{"formula": "1T-VS2", "sg": "P-3m1", "case": "on the lattice of TiS2", "xc": "r2SCAN+rVV10", "computed bandgap energy [eV]": 0.00}
{"formula": "IrCo2", "sg": "Immm", "case": "+3% biaxial strain in the (010) plane", "xc": "GGA-PBE", "density of states within about 0.4 eV of the Fermi energy [states/eV per atom]": 1.508, "maximum local spin moment [Bohr magnetons]": 1.392, "strain energy Es [meV per atom]": 23.01, "half-trace of the in-plane stress tensor (compression negative) [GPa]": 9.300}
{"formula": "Sn₂PtS₂Se₄", "case": "two-dimensional structure, biaxial in-plane strain ε = +3.2%", "xc": "GGA-PBEsol", "average nearest-neighbor distance [angstrom]": 2.552, "out-of-plane distance between the outermost atoms [angstrom]": 3.109, "shortest Sn–X distance (X in the first shell) [angstrom]": 2.592, "maximum first-shell Sn–neighbour separation r_max [angstrom]": 2.743}
{"formula": "HfTiN2", "sg": "Pmmn", "xc": "r2SCAN meta-GGA", "computed bandgap energy [eV]": 0.00}
{"formula": "ordered ZnGa₀.₅Al₁.₅O₄", "sg": "R3̄m", "xc": "GGA-PBEsol", "length of lattice vector a [angstrom]": 5.750, "length of lattice vector c [angstrom]": 14.24, "density [g/cm³]": 5.000, "average nearest-neighbor distance [angstrom]": 1.930}
{"formula": "Sr2PbMoO6", "sg": "Fm-3m", "xc": "GGA-PBE", "remark": "doubtful: the gap is so narrow that the bands may be inverted", "harmonic average of the effective mass of holes over crystal directions [m_0]": 0.270}
{"formula": "SnSi₂", "sg": "I4/mmm", "xc": "GFN1-xTB (tight binding)", "mean atomic volume [Å^3/atom]": 16.7}
{"formula": "MoSeTe", "case": "sheet", "xc": "GGA-PBE", "average in-plane Young's modulus of the sheet [N/m]": 90.44}
{"formula": "HfSSe", "sg": "R3m", "xc": "PET-OMat-S (machine-learned potential)", "Hill-averaged shear modulus GH [GPa]": 27.04, "E_Hill [GPa]": 67.37, "elastic tensor component C11 [GPa]": 86.04, "elastic tensor component C12 [GPa]": 26.50, "elastic tensor component C13 [GPa]": 21.52, "elastic tensor component C33 [GPa]": 86.88}
{"formula": "ordered Cs₀.₇₅Rb₀.₂₅F", "sg": "Cmmm", "case": "uniaxially strained by -1.5% along [100]", "xc": "PBE0@PBE", "computed bandgap energy [eV]": 8.00}
{"formula": "Mo₄MnFeB₄", "sg": "P4/m", "xc": "SevenNet-l3i5 (machine-learned potential)", "mean atomic volume [Å^3/atom]": 10.5}
{"formula": "Ta₂WC₃", "sg": "Immm", "xc": "GGA-PBEsol", "mean atomic volume [Å^3/atom]": 10.7}